DFT results

Task: estimate the rSCAN result for Ga4NAs2Sb (I-4) (remark: doubtful: the gap is so narrow that the bands may be crossed or inverted).
Answer: theoretical bandgap 0.04 eV

Task: estimate the AK13 result for SrCa3Te2S2 (Cmmm) (biaxially strained by +0.75% in the (001) plane).
Answer: theoretical bandgap 3.05 eV

Task: estimate the DFT-LDA result for NiAl2 (P-3m1).
Answer: theoretical bandgap 0.00 eV

Q: What does GGA-PBEsol give for MgGa2S4 (Cmcm) (remark: doubtful: the gap is so narrow that the bands may be crossed or inverted)?
A: The theoretical bandgap is 0.04 eV.

Q: What does DFT-LDA give for CaSn2Pb2S5 (Imm2)?
A: The theoretical bandgap is 0.34 eV.

Q: What does PBE0 give for K2TeCl4 (I4/mmm)?
A: The theoretical bandgap is 3.83 eV.

Q: What does r2SCAN-L give for Zn2PbO4 (Cmmm) (in the Zn2SnO4 lattice)?
A: The theoretical bandgap is 0.17 eV.

Q: What does GGA-PBEsol give for BaSi (Imma)?
A: The theoretical bandgap is 0.00 eV.